We ran DFT-r2SCAN on rhombohedral CoBO3 (space group R-3c, No. 167) and found that its electronic permittivity by r2SCAN is 6.85.

We ran DFT-r2SCAN on tetragonal Be4Si2CN4 (space group I-4m2, No. 119) and found that its electronic permittivity by r2SCAN is 4.70.

We ran DFT-r2SCAN on monoclinic AlBO3 (space group C2/c, No. 15) and found that its electronic permittivity by r2SCAN is 3.08.

We ran DFT-r2SCAN on BiScO4 (space group P2/c) and found that its electronic permittivity by r2SCAN is 5.40.

We ran DFT-r2SCAN on cubic Cs2AlRe(CN)6 (space group Fm-3m, No. 225) and found that its electronic permittivity by r2SCAN is 3.68.

When cubic Na4Zn3V3O12Cl (space group P-43n, No. 218) is calculated with DFT-r2SCAN, the electronic permittivity by r2SCAN is 2.82.

When tetragonal MgHgZn2Se4 (space group I-42m, No. 121) is calculated with DFT-r2SCAN, the electronic permittivity by r2SCAN is 6.50.

We ran DFT-r2SCAN on monoclinic La2AcTaNb2O12 (space group Cc, No. 9) and found that its electronic permittivity by r2SCAN is 4.84.